First-principles data

We ran r2SCAN+rVV10 on monoclinic Ba3Mn3Zn3Se8S [Cm] (two solute atoms far from each other) (remark: not the ground state; doubtful: it includes the strain energy of another functional's geometry) and found that its pair interaction energy (negative = attractive) is -0.133 eV. We ran HSE06 on the (100) surface of Fe2NiGa [I4/mmm] (3.5 Å film) and found that its work function is 4.3 eV. We ran r²SCAN on monoclinic SrIrRh2In4 [C2/m] and found that its density of states N(E) averaged over approximately EF ± 0.4 eV is 0.488 states/eV per atom. When MgNiF5 [C2/c] is calculated with GAM (remark: not the ground state), the largest single-site spin moment (m_max) is 0.824 μB.